- La2Pt3GaGe4 [P-4m2]: r2SCAN meta-GGA electrons per atom (filled shells, Ga 4s) 1.1, band centre from the Fermi level (filled shells, Ga 4s) -6.80 eV, electrons per atom (filled shells, Ga 4p) 2.0, band centre from the Fermi level (filled shells, Ga 4p) -4.39 eV, electrons per atom (filled shells, Ge 4s) 1.4, band centre from the Fermi level (filled shells, Ge 4s) -9.11 eV
- La$_{7}$GaCl$_{12}$ [R-3]: r²SCAN+rVV10 electrons per atom (filled shells, Ga 4p) 2.3, band centre from the valence band top (filled shells, Ga 4p) -1.22 eV, electrons per atom (filled shells, Cl 3p) 5.4, band centre from the valence band top (filled shells, Cl 3p) -5.66 eV
- InGa$_{14}$Sn [Amm2]: r2SCAN meta-GGA electrons per atom (filled shells, Ga 4p) 1.9, band centre from the Fermi level (filled shells, Ga 4p) -3.91 eV, electrons per atom (filled shells, Sn 5s) 1.4, band centre from the Fermi level (filled shells, Sn 5s) -6.72 eV, electrons per atom (filled shells, Sn 5p) 2.2, band centre from the Fermi level (filled shells, Sn 5p) -3.32 eV
- FeCoP6 [C2/m]: r2SCAN meta-GGA electrons per atom (filled shells, Fe 3d) 6.9, band centre from the Fermi level (filled shells, Fe 3d) -2.01 eV, electrons per atom (filled shells, Co 3d) 7.9, band centre from the Fermi level (filled shells, Co 3d) -2.15 eV, electrons per atom (filled shells, P 3p) 3.4, band centre from the Fermi level (filled shells, P 3p) -4.10 eV
- CoMo$_{2}$Sb$_{2}$O$_{10}$ [C2/c]: r²SCAN+U electrons per atom (filled shells, Sb 5p) 1.5, band centre from the valence band top (filled shells, Sb 5p) -3.26 eV, electrons per atom (filled shells, O 2p) 4.9, band centre from the valence band top (filled shells, O 2p) -3.08 eV
- CaLaFeVO$_{6}$ [Pc]: r²SCAN+U electrons per atom (filled shells, La 5d) 1.2, band centre from the valence band top (filled shells, La 5d) -4.18 eV, electrons per atom (filled shells, La 4f) 0.2, band centre from the valence band top (filled shells, La 4f) -3.11 eV, electrons per atom (filled shells, Fe 3d) 5.6, band centre from the valence band top (filled shells, Fe 3d) -6.69 eV
- AgPSe$_{4}$ [P-1]: r²SCAN+rVV10 electrons per atom (filled shells, Ag 4d) 9.5, band centre from the valence band top (filled shells, Ag 4d) -4.75 eV, electrons per atom (filled shells, P 3p) 2.9, electrons per atom (filled shells, Se 4p) 4.4, band centre from the valence band top (filled shells, Se 4p) -2.47 eV
- BaUSi$_{2}$O$_{8}$ [Cmcm]: r2SCAN meta-GGA electrons per atom (filled shells, Ba 5p) 5.9, band centre from the valence band top (filled shells, Ba 5p) -10.75 eV, electrons per atom (filled shells, U 6d) 1.7, band centre from the valence band top (filled shells, U 6d) -3.13 eV, electrons per atom (filled shells, U 5f) 2.6, band centre from the valence band top (filled shells, U 5f) -1.50 eV
- MgPtP [Pmc2$_{1}$]: r2SCAN meta-GGA electrons per atom (filled shells, Pt 5d) 8.9, band centre from the Fermi level (filled shells, Pt 5d) -4.54 eV, electrons per atom (filled shells, P 3p) 4.2, band centre from the Fermi level (filled shells, P 3p) -4.62 eV
- BaSrCa [Fmm2]: r2SCAN meta-GGA electrons per atom (filled shells, Ba 5p) 6.0, band centre from the Fermi level (filled shells, Ba 5p) -14.65 eV
- Y$_{2}$FeRh$_{2}$Ir$_{2}$B$_{4}$ [Fmmm]: r2SCAN meta-GGA electrons per atom (filled shells, Y 4d) 2.0, band centre from the Fermi level (filled shells, Y 4d) -3.14 eV, electrons per atom (filled shells, Fe 3d) 6.9, band centre from the Fermi level (filled shells, Fe 3d) -1.70 eV, electrons per atom (filled shells, Rh 4d) 8.2, band centre from the Fermi level (filled shells, Rh 4d) -3.83 eV
- Y$_{3}$Co$_{2}$Ni [P4/mmm]: r2SCAN meta-GGA electrons per atom (filled shells, Y 4d) 2.3, band centre from the Fermi level (filled shells, Y 4d) -1.87 eV, electrons per atom (filled shells, Co 3d) 7.8, band centre from the Fermi level (filled shells, Co 3d) -1.70 eV, electrons per atom (filled shells, Ni 3d) 8.9, band centre from the Fermi level (filled shells, Ni 3d) -1.76 eV
- LaTiRh$_{2}$Al [I-4m2]: r2SCAN meta-GGA electrons per atom (filled shells, La 5d) 2.1, band centre from the Fermi level (filled shells, La 5d) -2.45 eV, electrons per atom (filled shells, La 4f) 0.2, band centre from the Fermi level (filled shells, La 4f) -2.07 eV, electrons per atom (filled shells, Ti 3d) 2.7, band centre from the Fermi level (filled shells, Ti 3d) -2.25 eV
- GdUH$_{2}$I$_{4}$ [P-6m2]: r²SCAN+rVV10 electrons per atom (filled shells, Gd 5d) 2.0, electrons per atom (filled shells, Gd 4f) 7.1, band centre from the valence band top (filled shells, Gd 4f) -6.41 eV, electrons per atom (filled shells, U 6d) 2.2, electrons per atom (filled shells, U 5f) 3.2, band centre from the valence band top (filled shells, U 5f) -0.47 eV
- La$_{2}$FePtN [P4/mmm]: r2SCAN meta-GGA electrons per atom (filled shells, Pt 5d) 9.0, band centre from the Fermi level (filled shells, Pt 5d) -3.25 eV, electrons per atom (filled shells, N 2p) 4.1, band centre from the Fermi level (filled shells, N 2p) -4.46 eV
- Sr2Rh3AgSb4 [P-4m2]: r2SCAN meta-GGA electrons per atom (filled shells, Sb 5p) 3.7, band centre from the Fermi level (filled shells, Sb 5p) -3.40 eV